Calculated properties

Calculations on MnP-structured NiSi(010) with a thin Al$_2$O$_3$ capping layer made by melt-quenching (layer of 48 atoms per nm², mean of 2 samples, 114 Å² surface cell) with r2SCAN (remark: a learned potential made the layer) yield an average Ni–Al bond length between deposited atoms and the substrate of 2.53 Å, an average Ni–O bond length between deposited atoms and the substrate of 2.10 Å, an average Si–Al bond length between deposited atoms and the substrate of 2.54 Å and an average Si–O bond length between deposited atoms and the substrate of 1.65 Å.